Q: What does r2SCAN+rVV10 give for the etch step (*Ge)2(*GeH)GeF + HCl(g) → (*Ge)2GeClF + *GeH2 (HCl breaking the Ge-Ge dimer bond) on Ge(100)(2×1) with two H atoms per dimer (one on each Ge) (in-plane cell area of 1.28 nm²)?
A: The Ge-Cl distance at the transition state (a bond that the reaction forms) is 2.73 Å, the Ge-H distance at the transition state (a bond that the reaction forms) is 2.10 Å, the Cl-H distance at the transition state (a bond that the reaction breaks) is 1.39 Å, the Ge-Ge distance at the transition state (a bond that the reaction breaks) is 3.13 Å and the lower bound on the transition state's imaginary frequency is 231 cm-1.